| Crystal | Case | Method | Intrinsic atomic orbital charge on Ga [e] | Mean intrinsic atomic orbital charge per pyrazole ligand [e] | Mean intrinsic atomic orbital charge per water ligand [e] | Intrinsic atomic orbital charge on the hydroxide ligand [e] | Intrinsic atomic orbital charge on the most positive H [e] |
|---|---|---|---|---|---|---|---|
| Ga(C3H4N2)2(OH)(H2O)3²⁺ (aq) | octahedral, singlet, ligand bound by 2 ring N, protonated at ring N ×2; ligand, in any protonation state: pyrazole | ωB97M-V/SMD//B3LYP-D4 with no outer waters | 1.27 | 0.31 | 0.22 | -0.56 | 0.447 |